DFT results

| compound | symmetry | case | functional | remark | result |
|---|---|---|---|---|---|
| Al5IrSc(1 0 2) surface | P4/mmm, no. 123 | - | r2SCAN meta-GGA | - | γ_surf 1.61 J m⁻² |
| InBi3Te6 | R3m, no. 160 | - | r2SCAN+rVV10 | - | bulk elastic modulus 30 GPa |
| Sc2GeTe | R-3m | - | r2SCAN+rVV10 | - | average volume per atom 23.1 A^3/atom |
| Sc9As5O5 | P4/n | - | r2SCAN+rVV10 | - | enthalpy of formation -2.53 eV per atom |
| TiMg2N2 | P-3m1, no. 164 | - | r2SCAN+rVV10 | - | bulk elastic modulus 130 GPa |
| double perovskite SnMgLa2O6 | - | - | r2SCAN+rVV10 | - | G 80 GPa; modulus of elasticity 204 GPa |
| PdBaP2O7 | P-1, no. 2 | - | r2SCAN meta-GGA | - | net magnetization 0.00 Bohr magnetons per atom |
| Ir12Sc2Si7 | P-6, no. 174 | - | r2SCAN meta-GGA | - | volumetric mass density 14.05 g/cm³; energy relative to the most stable decomposition products -10 meV per atom; cohesion energy 6.86 eV per atom; DOS at EF 0.26 per eV per atom |
| Ga8SbP7 | F-43m | - | r2SCAN meta-GGA | - | volumetric mass density 4.38 g/cm³; energy relative to the most stable decomposition products 43 meV per atom; cohesion energy 3.50 eV per atom |
| PtPdLi2 | R3m, no. 160 | - | r2SCAN meta-GGA | - | net magnetization 0.00 Bohr magnetons per atom |
| GaCo4Y4(2 0 -1) surface | C2/m, no. 12 | - | r2SCAN meta-GGA | - | work function φ 3.42 eV |
| Nb7Zr21C28N | P1, no. 1 | no spin | r2SCAN meta-GGA | - | volumetric mass density 6.81 g/cm³; cohesion energy 7.60 eV per atom; DOS at EF 0.23 per eV per atom |
| RuZnLaSr3O8 | Amm2, no. 38 | - | HSE06 hybrid DFT | - | theoretical Eg 2.54 eV |
| ScMn6GaGe5 | P-6m2 | - | r2SCAN meta-GGA | - | average volume per atom 14.3 A^3/atom |
| Cr5N6 | P63/mcm, no. 193 | B at an interstitial site | r2SCAN meta-GGA | may include the filling of a band | B–host binding energy for a single guest atom -0.02 eV |
| LaCN2F(1 0 0) surface | Cmcm, no. 63 | - | r2SCAN meta-GGA | - | γ_surf 0.75 J m⁻² |
| PbFCl-type calcium chloride fluoride | - | - | TDDFT on the F centre (PBE0, in an embedded cluster) | - | TDDFT mean energy of the F-centre absorption band 2.98 eV; photon energy hν of the lowest F-centre band component (TDDFT) 2.81 eV; splitting of the F-center band components at the TD-DFT level 0.53 eV |
| Y2Ba2O5 | C2/m, no. 12 | - | r2SCANh | - | net magnetization 0.00 Bohr magnetons per atom |
| CdNaGeAs2(1 1 0) surface | P-1, no. 2 | - | r2SCAN meta-GGA | - | γ_surf 0.32 J m⁻² |
| TiTe3 (titanium tritelluride) | P21/m, no. 11 | (1 0 -1) face | rev-vdW-DF2 | - | work function φ 4.85 eV |
| Zn3SeS2 | Cc, no. 9 | - | HSE06 hybrid DFT | - | theoretical min. direct gap 2.90 eV; volumetric mass density 4.48 g/cm³; energy relative to the most stable decomposition products 6 meV per atom |
| AlCa3O(2 1 1) surface | Pm-3m, no. 221 | - | r2SCAN meta-GGA | - | γ_surf 0.91 J m⁻² |
| ZrCs2Te3O12 | R-3m, no. 166 | - | HSE06 hybrid DFT | - | theoretical Eg 3.58 eV |
| ZnBi32Ca15O64 | C2/m, no. 12 | - | r2SCAN meta-GGA | - | volumetric mass density 7.24 g/cm³; energy relative to the most stable decomposition products 31 meV per atom; cohesion energy 4.38 eV per atom |